Calculated properties

* SrScAgTe2Se (space group Cmc21): r²SCAN+rVV10 (remark: doubtful: it includes the strain energy of another functional's geometry) energy of mixing from SrScAgTe3 and SrScAgSe3 in the Cmcm structure 15.11 meV/atom
* Sr2Sc2Ag2TeSe5 (space group Cm): DFT-HSE06 (remark: doubtful: it includes the strain energy of another functional's geometry) energy of mixing from SrScAgTe3 and SrScAgSe3 in the Cmcm structure -3.686 meV/atom